Computed values

DFT (LDA) gives niggliite (PtSn) a N(E) within ~0.4 eV of EF of 0.393 states/eV per atom.

DFT-r2SCAN gives a neutral H interstitial in SrPtAl6 (P4/mmm) (32-atom cell) a N(E) within ~0.4 eV of EF of 0.260 states/eV per atom.

DFT (LDA) gives neutral interstitial C in ZrNb4CrC6 (#10) (24-atom cell) (remark: not the ground state) a N(E) within ~0.4 eV of EF of 0.440 states/eV per atom, a spin polarisation in the vicinity of the Fermi level of 3.19 %, a total magnetic moment per cell of 1.419 μ_B and a maximum site-projected spin moment of 0.730 μ_B.

HISS predicts that a neutral Sb-on-Y antisite (next to 1 Ge, 2 Sb and 3 Se) in Y6Ge2SbSe3 (#2) (36-atom cell) has a N(E) within ~0.4 eV of EF of 0.176 states/eV per atom.

DFT-PBEsol predicts that a Fe-for-Cu substitution in CoCuSn4 (#123) (1 in 4) has a N(E) within ~0.4 eV of EF of 0.522 states/eV per atom.

HSE12 predicts that Sc3SiTe2 (C2/m) has a N(E) within ~0.4 eV of EF of 0.316 states/eV per atom.

r²SCAN+SOC gives the neutral Zn vacancy in SrPd2ZnGa (#119) (25-atom cell) a N(E) within ~0.4 eV of EF of 0.422 states/eV per atom.

r²SCAN+rVV10 predicts that AuAg4In7 (Amm2) has a N(E) within ~0.4 eV of EF of 0.356 states/eV per atom.

DFT-PBEsol gives a B-for-C substitution (site 1 of 2) in Si7C (#8) (25% B) a N(E) within ~0.4 eV of EF of 0.110 states/eV per atom.

DFT-PBEsol gives the neutral Co vacancy in LuCo3B2 (#191) (36-atom cell) a N(E) within ~0.4 eV of EF of 0.582 states/eV per atom.

DFT-r2SCAN gives B substituting for C (next to 6 Ti) in Ti3TaAl2C2 (P3m1) (12.5% B) a N(E) within ~0.4 eV of EF of 0.377 states/eV per atom.

rVV10 gives an As-for-Ge substitution in PdGeSe4 (#2) (1 in 6) a N(E) within ~0.4 eV of EF of 0.427 states/eV per atom.

DFT-HSE06 gives a Sc-for-Y substitution in Y2Pt3AlSi4 (#115) (1 in 8) a N(E) within ~0.4 eV of EF of 0.224 states/eV per atom.

DFT-PBEsol predicts that a Cr substitutional in hcp Co (1 in 36) (remark: doubtful) has a N(E) within ~0.4 eV of EF of 1.000 states/eV per atom, a spin polarisation in the vicinity of the Fermi level of -40.53 %, a total magnetic moment per cell of 51.19 μ_B and a maximum site-projected spin moment of 1.833 μ_B.

DFT-PBEsol gives the neutral Cu vacancy (site 1 of 2) in MgCu6Al (#187) (24-atom cell) a N(E) within ~0.4 eV of EF of 0.280 states/eV per atom.

DFT-PBEsol predicts that Fe4As4Sb3P (Cm) has a N(E) within ~0.4 eV of EF of 0.577 states/eV per atom and a mixing enthalpy with respect to P2/m FeAsP and P2/m FeAsSb of -4.306 meV atom⁻¹.

DFT-r2SCAN gives a neutral Si-on-Ge antisite (site 3 of 3) in ordered CoGe0.625Si0.375 (#146) (32-atom cell) a N(E) within ~0.4 eV of EF of 0.514 states/eV per atom.

r²SCAN+rVV10 predicts that the neutral O vacancy in AcCoOsO6 (#149) (27-atom cell) has a N(E) within ~0.4 eV of EF of 0.250 states/eV per atom and a maximum site-projected spin moment of 1.477 μ_B.

TM gives ordered Ga3.5Al3.5O6F (#148) (far pair) a N(E) within ~0.4 eV of EF of 0.099 states/eV per atom.

DFT-r2SCAN predicts that a Zn-for-Co substitution in D019 MoCo3 (1 in 18) (remark: doubtful) has a N(E) within ~0.4 eV of EF of 0.775 states/eV per atom, a spin polarisation in the vicinity of the Fermi level of 5.50 %, a total magnetic moment per cell of 7.478 μ_B and a maximum site-projected spin moment of 1.087 μ_B.

MGGAC predicts that Ti2VCN2 (#107) has a N(E) within ~0.4 eV of EF of 0.468 states/eV per atom.

DFT-HSE06 gives Pt11Al5 (#10) a N(E) within ~0.4 eV of EF of 0.287 states/eV per atom.

DFT-PBEsol predicts that TaTi2W4Cr (#12) has a N(E) within ~0.4 eV of EF of 1.076 states/eV per atom.

DFT-r2SCAN predicts that YB2C (#55) has a N(E) within ~0.4 eV of EF of 0.189 states/eV per atom.